compound & space group & system & theory & remark & net magnetic moment μ [Bohr magnetons per atom] & experiment \\
\hline
tetragonal Pt$_{4}$Co$_{4}$Ga & I4/mmm & - & HSEsol & - & 1.07 & - \\
cubic LaNi$_{7}$O$_{12}$ & Im$\bar{3}$ & at a pressure of 9 GPa & HSE06 hybrid DFT & - & 0.35 & - \\
hexagonal ScNi$_{5}$ & P6/mmm & - & GGA-PBEsol & - & 0.22 & - \\
trigonal TaTi$_{2}$O$_{6}$ & P312 & - & GGA-PBEsol & - & 0.08 & - \\
S$_{2}$Se$_{2}$VW & No. 187 & - & GGA-PBEsol & - & 0.11 & - \\
cubic YFe$_{2}$ & Fd$\bar{3}$m & - & r2SCAN meta-GGA & - & 1.24 & saturation moment per atom = 0.97 μB \\
monoclinic Co$_{6}$PtNi & C2/m & +2.4% strain applied along the [100] axis & HSE06 hybrid DFT & - & 1.65 & - \\
rhombohedral MgLa$_{2}$CoO$_{6}$ & R$\bar{3}$ & -0.8% strain applied along the [0001] axis & optB86b-vdW & - & 0.10 & - \\
Mn2CoSi & F-43m & on the lattice of Mn2CoZn & HSE06 hybrid DFT & doubtful: the cells may be in different spin or electronic states, so their differences needn't come from the stated change & 0.60 & - \\
BiTl2FeO6 & P1 & spins 120° spiral & HSE06 hybrid DFT & - & 0.00 & - \\
rhombohedral PbRhF$_{6}$ & R$\bar{3}$m & lattice parameters set to BaRhF$_{6}$ values & GGA-PBEsol & - & 0.12 & - \\
tetragonal Ni$_{2}$CoAl$_{4}$ & P4/mmm & - & r²SCAN+rVV10 & - & 0.21 & - \\
trigonal Mn$_{2}$Ga$_{2}$Si & P$\bar{3}$m1 & (0001) biaxial strain, ε = -2% & MGGAC & - & 0.92 & - \\
monoclinic Rb$_{4}$IrS$_{4}$ & C2/m & - & PBEsol+SOC & not the ground state & 0.31 & - \\
Ag2Cr3TaS8 & R-3m & spins up-up-down & WC & - & 0.21 & - \\
monoclinic Cr$_{3}$Hf$_{2}$Ta$_{3}$C$_{8}$ & P2/m & - & HISS & - & 0.50 & - \\
thortveitite-type Mn$_{2}$V$_{2}$O$_{7}$ & - & (001) biaxial strain, ε = -1.6% & GAM & - & 0.91 & - \\
Co3IrN & Pm-3m & - & HSE06 hybrid DFT & - & 1.35 & - \\
orthorhombic Fe$_{7}$Co$_{2}$Al$_{3}$ & Immm & Immm ordering, 67% unlike pairs & r2SCAN meta-GGA & - & 1.69 & - \\
orthorhombic ScFeCo & Imma & - & GGA-PBEsol & - & 0.72 & - \\
monoclinic Fe$_{2}$Au$_{6}$Ag & C2/m & - & DFT-LDA & - & 0.71 & - \\
CsKMoBr6 & F-43m & - & HSE06 hybrid DFT & - & 0.22 & - \\
tetragonal CoCu$_{6}$Al & P4/mmm & - & GGA-PBEsol & - & 0.00 & - \\
tetragonal Cs$_{2}$CuF$_{4}$ & I4/mmm & - & HSE06 hybrid DFT & - & 0.14 & - \\